Simulation summary

PBE0-1/3 predicts that Sn$_3$SiAs$_4$S$_4$ (space group P1, no. 1) (remark: doubtful: it includes the strain energy of another functional's geometry) has an enthalpy of mixing ΔH$_{mix}$ from the P-1 end members SiAsS and SnAsS of 7.334 meV per atom.